Computed values

* fluorite-type SiO₂ (Fm3̄m): GGA-PBEsol lowest Γ-point phonon frequency excluding acoustic modes (imaginary reported as negative) 277.2 cm-1, average ε∞ 4.367 [measured: SiO2 (α-quartz, P3121): electronic permittivity = 2.4]
* NiFe₃P₄O₁₆ (Pm): r2SCAN meta-GGA net magnetic moment μ 0.2 μB per atom